First-principles data

At the detailed balance with unit sticking on rev-vdW-DF2 level, adsorbed MoF3 on Mo(321) (remark: this method missed its lab check on binding energies; some starts fell apart, so it may be short-lived) shows a log10 of the desorption rate constant in s⁻¹ (200 °C) of -36.3, a log10 of the desorption rate constant in s⁻¹ (300 °C) of -26.9 and a log10 of the desorption rate constant in s⁻¹ (400 °C) of -20.3.